Calculated properties

According to r2SCAN+rVV10, HgH<sub>2</sub>S (C2/m) has a mercury electric field gradient (V<sub>zz</sub>) of -4.04 ×10²¹ V/m², a Hg quadrupolar asymmetry parameter η<sub>Q</sub> of 0.40, a modulus of the mercury nuclear quadrupole coupling e²Qq/h of 37.8 MHz and a Hg NQR frequency ν<sub>NQR</sub> (highest line) of 19.4 MHz.

According to DFT (r2SCAN), Ca on Zr's site next to N on O's site in monoclinic ZrO2 (P21/c) has a (+3/+2) level relative to the valence band maximum of 0.44 eV and a (+2/+1) level relative to the valence band maximum of 0.96 eV.

According to G0W0@PBE, wurtzite-stannite Cu<sub>2</sub>CdSiS<sub>4</sub> (on the r2SCAN structure) has a theoretical minimum vertical gap between the valence and conduction bands of 2.30 eV. In the lab, it shows a band gap of 2.45 eV (orthorhombic).

According to r2SCAN+rVV10, ordered MgTe<sub>0.75</sub>S<sub>0.25</sub> (Pmm2) has an rms atomic displacement of magnesium per Cartesian direction at 298 K of 0.136 Å, an rms atomic displacement of tellurium per Cartesian direction at 298 K of 0.127 Å and an rms atomic displacement of sulfur per Cartesian direction at 298 K of 0.118 Å.

According to hybrid DFT (HSE06), a random alloy of Cd0.65Zn0.35SnAs2 (I-42d) has a theoretical E<sub>g</sub> (with SOC) of 0.34 eV and a theoretical E<sub>g</sub> bowing factor of 0.11 eV.

According to r2SCAN with HSE06 band edges, Al substituting for Ge in tetragonal garnet CaGeO<sub>3</sub> (site 8d at 0 0 0.5, in the growth that favours it most) (remark: further charges may be stable) has a defect formation energy at the valence band maximum (q = +1) of 2.53 eV, a defect formation energy at the valence band maximum (q = 0) of 1.61 eV and a defect formation energy at the valence band maximum (q = -1) of 2.81 eV.

According to DFT (r2SCAN), CaIrPtGe<sub>2</sub> (P4/nmm) has an iridium electric field gradient (V<sub>zz</sub>) of 12.1 ×10²¹ V/m² and an Ir quadrupolar asymmetry parameter η<sub>Q</sub> of 0.00.

At the DFT (r2SCAN) level, CaTaSbO6 (P-31c) shows an electron Fröhlich coupling constant of 3.16 and an e⁻ polaron binding energy of 217 meV.

According to r2SCAN + spin-orbit coupling, holes in monoclinic SiP2O7 (P21/c) (remark: The holes are so heavy that they may hop rather than move in bands, which the calculation assumes) has a maximum power factor per unit relaxation time (PF/τ) at 300 K of 11 ×10¹⁰ W/(m K² s).

According to r2SCAN+U, CaEuH2I2 (P4mm) has a θ<sub>CW</sub> of -5.6 K.

At the DFT (r2SCAN) level, Ba<sub>4</sub>Ag<sub>5</sub>Au<sub>2</sub> (P2/m) shows a gold electric field gradient (V<sub>zz</sub>) of 26.1 ×10²¹ V/m², an Au quadrupolar asymmetry parameter η<sub>Q</sub> of 0.20, a modulus of the gold nuclear quadrupole coupling e²Qq/h of 345 MHz and an Au NQR frequency ν<sub>NQR</sub> (highest line) of 174 MHz.

At the r2SCAN with HSE06 band edges level, interstitial Ba in BaGe4O9 (P321) (in the growth that favours it most) (remark: The perfect crystal gains by a distortion that a defect or a carrier set off in another calculation, so it is probably unstable at 0 K, and these numbers are for the undistorted form) shows a formation energy with the Fermi level at midgap of 1.42 eV.

According to HSE06 + spin-orbit coupling, LaBi<sub>3</sub>S<sub>6</sub> (P2<sub>1</sub>/m) has a Seebeck coefficient along the most conductive principal axis at 600 K without doping of -296 uV/K, a S (undoped, second-best conducting axis, 600 K) of -577 uV/K and a Seebeck coefficient α without doping (third most conductive axis, T = 600 K) of 467 uV/K.

According to HSE06 + spin-orbit coupling, GaN/In0.1875Al0.8125N on ZnO(0001) (remark: this method failed a lab check: barrier for holes) has a hole barrier from GaN into In<sub>0.1875</sub>Al<sub>0.8125</sub>N of 0.371 eV.

At the HSE06 + spin-orbit coupling level, hole transport in CoInTeO<sub>6</sub> (P312) shows a maximum power factor per unit relaxation time (PF/τ) at 300 K of 20 ×10¹⁰ W/(m K² s), a maximum power factor per unit relaxation time (PF/τ) at 600 K of 30 ×10¹⁰ W/(m K² s) and a maximum power factor per unit relaxation time (PF/τ) at 900 K of 31 ×10¹⁰ W/(m K² s).

At the DFT (r2SCAN) level, Sr substituting for La neighboring an Al vacancy in rhombohedral LaAlO<sub>3</sub> (R-3c) (remark: the host may rearrange around Sr_La–v_Al(+1); a lower state of Sr_La–v_Al(+1) may be missing; the host may rearrange around Sr_La–v_Al(0); a level of Sr_La–v_Al may be missing) shows a (+1/0) level relative to the valence band maximum of -0.13 eV.

According to DFT (r2SCAN), TaN in contact with CdSe(000-1) has an interfacial energy σ of 0.32 J/m^2.

According to HSE06 + spin-orbit coupling, mobile electrons in In<sub>2</sub>Se<sub>5</sub> (Cc) has a thermopower at 300 K for a doping level of 1e+21 cm⁻³ of -37 uV/K.

At the r2SCAN + spin-orbit coupling level, PdSiSe<sub>3</sub> (C2/m) (remark: The undoped crystal's own electrons and holes change the coefficient by 10 μV/K or more up to 10¹⁸ per cm³ at 900 K, and the second set's often at heavier doping and lower temperature too. Those values hang on the gap, and on giving electrons and holes the same relaxation time. r2SCAN usually makes a gap too narrow) shows a thermoelectric power of the undoped crystal at 600 K with density-of-states scattering of -908 uV/K.

At the r2SCAN+rVV10 level, antimonene on BiTeI (remark: unreliable, as it has next to no gap) shows an interlayer dipole step of -0.013 eV.

According to r2SCAN + spin-orbit coupling, Fe<sub>9</sub>ZnSi<sub>2</sub> (I4/mmm) has a MAE density of 1.14 MJ/m³, a MAE of 0.11 meV per magnetic atom, an anisotropy field of 1.6 T, a magnetic hardness parameter κ of 0.66 and an upper limit of the energy product of 655 kJ/m³.

According to r2SCAN with HSE06 band edges, PtSn<sub>4</sub> in contact with SiGe(110) (remark: this method failed its lab check) has an E<sub>c</sub> − E<sub>F</sub> at the interface of 0.78 eV and an E<sub>F</sub> − E<sub>v</sub> at the interface of 0.26 eV.

At the DFT (r2SCAN) level, SrSeO<sub>4</sub> (Cmcm) (at 300 K) shows a frequency ω at which the normalized cumulative κ<sub>L</sub> of 100 nm grains reaches 50% of 64 cm^-1.

According to DFT (r2SCAN), V<sub>2</sub>CrB<sub>2</sub> (P4/mbm) has a T<sub>MFA</sub> of 397 K and a θ<sub>CW</sub> of 397 K.